Computed values

RbNaB2F8 (No. 155) | HSE06 | calculated smallest direct gap 9.98 eV | mass per unit volume 2.61 g/cc | energy above the convex hull of competing phases 5 meV atom⁻¹
Pb2TeO6 (No. 149) | r2SCAN | mass per unit volume 7.65 g/cc | energy above the convex hull of competing phases -7 meV atom⁻¹ | cohesive energy per atom 3.90 eV per atom
AcNaFr2Cl6 (No. 225) | DD-RSH-CAM with spin-orbit coupling | calculated energy gap 8.35 eV
potassium hexachloromolybdate(IV) (No. 87) | r²SCAN+U+rVV10 | mass per unit volume 2.75 g/cc | energy above the convex hull of competing phases -47 meV atom⁻¹
rubidium lead trichloride (No. 63) | HSE06 | calculated smallest direct gap 4.25 eV
Gd2TeS2 (No. 71) | r2SCAN | V/N 31.4 Å^3/atom
SnGd3B (No. 221) | r2SCAN | shear modulus μ 46 GPa | Young's modulus 111 GPa
Cu3Li2NaO6 (No. 12) | HSE06 | calculated smallest direct gap 2.85 eV | mass per unit volume 4.42 g/cc